Compound, Symmetry, Method, N(EF) [per eV per atom]
PtInSb, F-43m, r2SCAN, 0.30
Zr5HgIn4, P4/mmm, r2SCAN, 0.60
Ta₆V₇, R-3m, r2SCAN, 1.06
Fe₂Ni₈Sn, C2/m, r2SCAN, 0.71